First-principles data

Au$_{2}$TaTi$_{5}$ (P$\bar{4}$m2); r²SCAN; density: 10.18 g/cm³; mean distance to the nearest neighbour: 2.618 Å; lattice constant a: 5.095 Å; lattice constant c: 5.118 Å; mean distance from the Ta site to its 14 nearest neighbours: 2.964 Å
SnHfO$_{4}$ (I4$_{1}$/amd); r²SCAN; density: 7.698 g/cm³; mean distance to the nearest neighbour: 1.961 Å; lattice constant a: 6.759 Å; lattice constant c: 6.822 Å; mean distance from Sn to its 4 nearest neighbours: 1.933 Å
Ni$_{2}$PdCo$_{2}$ (C2/m); GGA-PBEsol; density: 10.01 g/cm³; mean distance to the nearest neighbour: 2.445 Å; lattice constant a: 7.916 Å; lattice constant b: 3.565 Å; lattice constant c: 5.613 Å; β of the conventional cell: 134.3 °
Al$_{2}$GaN$_{2}$Sb (I$\bar{4}$m2); r²SCAN; density: 4.754 g/cm³; mean distance to the nearest neighbour: 2.095 Å; lattice constant a: 3.162 Å; lattice constant c: 19.10 Å; mean distance from the Sb site to its 4 nearest neighbours: 3.023 Å